Simulation summary

Compound  Space group  Functional  Density of states within about 0.2 eV of the Fermi energy [states/eV per atom]  ⟨v_F⟩ [10⁵ m/s]
TiNbMoIr  F-43m  LDA  0.421  3.803